Computed values

rhombohedral Rb4CrNp3S8 [R-3m] was studied in r2SCAN+rVV10, where its centre of gravity of the occupied Np 5f states with respect to the Fermi energy equals -0.90 eV, its number of electrons in occupied 3p states per S atom equals 4.8 and its centre of gravity of the occupied S 3p states with respect to the Fermi energy equals -3.37 eV.
Within r2SCAN+rVV10, Y3PTe2 [C2/m] is found to have a centre of gravity of the occupied Te 5p states with respect to the Fermi energy of -4.17 eV.
Within r2SCAN+rVV10, monoclinic Ag2InSe2S [Cc] is found to have a centre of gravity of the occupied Se 4p states with respect to the Fermi energy of -2.63 eV, a number of electrons in occupied 3p states per S atom of 4.8 and a centre of gravity of the occupied S 3p states with respect to the Fermi energy of -2.93 eV.
Within r2SCAN+rVV10, trigonal Zr3Te4S2 [P3m1] is found to have a centre of gravity of the occupied S 3p states with respect to the Fermi energy of -4.05 eV.
Within r2SCAN+rVV10, monoclinic LaAcTh2As4 [P2/m] is found to have a centre of gravity of the occupied As 4p states with respect to the Fermi energy of -2.82 eV.
Th2CH2 [P-3m1] was studied in r²SCAN, where its centre of gravity of the occupied H 1s states with respect to the Fermi energy equals -4.95 eV.
Within r²SCAN, monoclinic La3AgC [C2/m] is found to have a centre of gravity of the occupied C 2p states with respect to the Fermi energy of -1.84 eV.
cubic LaSb3 [Pm-3m] was studied in r2SCAN+rVV10, where its centre of gravity of the occupied Sb 5p states with respect to the Fermi energy equals -2.91 eV.
monoclinic La6SnP2Te3 [C2/m] was studied in r2SCAN+rVV10, where its centre of gravity of the occupied Te 5p states with respect to the Fermi energy equals -3.52 eV.
Within r²SCAN, tetragonal YbPd2SiP [I4mm] is found to have a centre of gravity of the occupied Si 3p states with respect to the Fermi energy of -4.14 eV, a number of electrons in occupied 3p states per P atom of 3.7 and a centre of gravity of the occupied P 3p states with respect to the Fermi energy of -4.36 eV.
Within r2SCAN+rVV10, rhombohedral HgTl2S [R3m] is found to have a centre of gravity of the occupied S 3p states with respect to the Fermi energy of -3.17 eV.
Y2V4Ga3C3 [C2/c] was studied in r²SCAN, where its centre of gravity of the occupied Ga 4p states with respect to the Fermi energy equals -3.19 eV, its number of electrons in occupied 2p states per C atom equals 3.2 and its centre of gravity of the occupied C 2p states with respect to the Fermi energy equals -3.86 eV.
Within r²SCAN, monoclinic Ti2Cr4Si3C3 [C2/c] is found to have a centre of gravity of the occupied C 2p states with respect to the Fermi energy of -4.69 eV.
Within r²SCAN, InRh5S8 [F-43m] is found to have a centre of gravity of the occupied S 3p states with respect to the Fermi energy of -4.30 eV.
Within r²SCAN, monoclinic Ac2Fe2Ge2C [C2/m] is found to have a centre of gravity of the occupied Ge 4s states with respect to the Fermi energy of -8.66 eV, a number of electrons in occupied 4p states per Ge atom of 3.0, a centre of gravity of the occupied Ge 4p states with respect to the Fermi energy of -2.53 eV, a number of electrons in occupied 2p states per C atom of 3.2 and a centre of gravity of the occupied C 2p states with respect to the Fermi energy of -3.32 eV.
Within r²SCAN, orthorhombic Y3GaC [Imma] is found to have a centre of gravity of the occupied C 2p states with respect to the Fermi energy of -2.00 eV.